Computed values

Calculations on the etch step (*Ge)(*Si)(*SiH)Ge(OH) + H2O(g) → (*Si)(*SiH)Ge(OH)2 + *GeH (H2O breaking the Ge-Ge back bond) on (2×1)-reconstructed Si₀.₅Ge₀.₅(100) surface with each dimer atom terminated by one hydrogen atom (at the Ge that starts bonded to O at 1.81, Si at 2.40, Si at 2.47 and Ge at 2.45 Å, whose 2.45 Å bond breaks, 1.22 nm² cell) with rev-vdW-DF2//r2SCAN+rVV10 (remark: not checked against measurements; one random arrangement of the alloy) yield an E_ads = E(surface + reactant) − E(surface) − E(reactant) of -0.46 eV and a reaction energy ΔE_r (product relative to isolated reactants) of 0.57 eV.
Calculations on the etch step (*O)3SiF + CF2(g) → (*O)2SiF-CF2-*O (CF2 inserting into the Si-O back bond) on amorphous SiO₂ with an areal fluorine density of 4.1 atoms/nm² (at a site with one Si that starts bonded to F at 1.56, O at 1.61, O at 1.62 and O at 1.64 Å, whose 1.62 Å bond breaks, 1.45 nm² cell) with RPBE//r2SCAN+rVV10 (remark: not checked against measurements; one patch of a glass that a learned potential made; one site of one small amorphous model; the surface is metastable, as it has a lower form) yield an E_ads = E(surface + reactant) − E(surface) − E(reactant) of 0.28 eV and a reaction energy ΔE_r (product relative to isolated reactants) of -0.96 eV.